According to transition-state theory on ωB97M-V//r2SCAN+rVV10, the reaction SiMe3(OMe) → SiMe3* + OMe* (with further changes of bonds; SiMe3(OMe) = methoxytrimethylsilane) on a-HfO2 (6.7 OH/nm²) (1.19 nm² cell, gas at 10 Pa) (remark: r2SCAN+rVV10 missed its lab check on sticking probabilities; a lower path may exist; one patch of a glass that a learned potential made; with estimated vibrations) has a log10 k_fwd (k_fwd in s⁻¹, adsorbed reactant) at 250 °C of -2.2.